Simulation summary

When RuPt₄NiGe₄ [Amm2, No. 38] is calculated with HSE12s, the N(E) within ~0.2 eV of EF is 0.308 states/eV per atom. We ran mBEEF on ScIr₂Al [Fm3̄m, No. 225] (on the lattice of ScIr2Cd) and found that its N(E) within ~0.2 eV of EF is 0.113 states/eV per atom. When Ir₂CoAl₄ [P4/mmm, No. 123] is calculated with MS1, the N(E) within ~0.2 eV of EF is 0.327 states/eV per atom, the spin polarization near EF is 36.00 % and the largest atomic spin magnetic moment is 0.922 μB. We ran PBEsol on W₂B₃ [Cmcm, No. 63] (on the lattice of Cr2B3) and found that its N(E) within ~0.2 eV of EF is 0.308 states/eV per atom, its isotropic shear modulus μ (Hill approximation) is 340.4 GPa, its VRH-averaged elastic modulus E is 883.6 GPa, its Poisson's ratio from the Hill-averaged bulk and shear moduli is 0.298, its polycrystalline longitudinal elastic wave velocity vl is 8.249 km s⁻¹ and its transverse acoustic velocity vT in polycrystalline form is 4.426 km s⁻¹. We ran rev-vdW-DF2 on Co₄Pd [I4/mmm, No. 139] and found that its N(E) within ~0.2 eV of EF is 1.095 states/eV per atom, its spin polarization near EF is -70.22 % and its largest atomic spin magnetic moment is 1.706 μB. When Pt₂Al₃ [P6₃/mmc, No. 194] is calculated with r²SCAN, the N(E) within ~0.2 eV of EF is 0.393 states/eV per atom. We ran r²SCAN on Ta₅Cr₄ [I4/mmm, No. 139] (-3% biaxial strain in the (110) plane) and found that its N(E) within ~0.2 eV of EF is 0.750 states/eV per atom and its avg. in-plane stress (+ = tension) is -10.81 GPa. When RuMo4Ni [P3m1] (at 10 GPa) is calculated with r²SCAN, the N(E) within ~0.2 eV of EF is 0.859 states/eV per atom. When Co₃Pt₂Pd₂Ni [P4̄m2, No. 115] is calculated with PBEsol, the N(E) within ~0.2 eV of EF is 1.258 states/eV per atom, the spin polarization near EF is -65.75 % and the largest atomic spin magnetic moment is 1.875 μB. We ran PBEsol on Ir₃CuAl₄ [P2/m, No. 10] (on the lattice of Co3CuAl4) and found that its N(E) within ~0.2 eV of EF is 0.301 states/eV per atom. When SnCdTeSe [P4/mmm, No. 123] is calculated with LAK, the N(E) within ~0.2 eV of EF is 0.149 states/eV per atom. We ran rSCAN on HfNbLiCuSn₄ [Pmm2, No. 25] (on the lattice of HfZrLiCuSn4) and found that its N(E) within ~0.2 eV of EF is 0.255 states/eV per atom. When TiSTe [P2/m, No. 10] is calculated with LDA, the N(E) within ~0.2 eV of EF is 0.362 states/eV per atom. When MgCuSn₂ [Cmcm, No. 63] is calculated with r²SCAN, the N(E) within ~0.2 eV of EF is 0.370 states/eV per atom. When LaMnPdSb2 [P4/nmm] is calculated with LDA, the N(E) within ~0.2 eV of EF is 0.715 states/eV per atom, the spin polarization near EF is -41.73 % and the largest atomic spin magnetic moment is 2.954 μB. When TaWMo₂C₄ [P3m1, No. 156] (+2% biaxial strain in the (0001) plane, other dimensions held) is calculated with LDA, the N(E) within ~0.2 eV of EF is 0.357 states/eV per atom.